r2SCAN meta-GGA run on Al5C3N in P63/mmc finished: a-axis thermal pressure coefficient at room temperature = 2.4 MPa/K, temperature derivative of thermal pressure in the b direction at room temperature = 2.4 MPa/K, thermal pressure coefficient along the c axis at room temperature = 5.1 MPa/K